First-principles data

formula & symmetry & system & theory & (1-/1+) level relative to the valence band maximum [eV] & (1-/1+) level's depth below the conduction band minimum [eV] \\
\hline
tetragonal zircon BiVO4 & I41/amd & Sn on Bi's site & HSE06 & 2.34 & 1.40 \\